Q: What does r2SCAN give for Nb4AgAu11 (Cm) (far pair)?
A: The shortest Ag–Ag distance is 5.015 Å.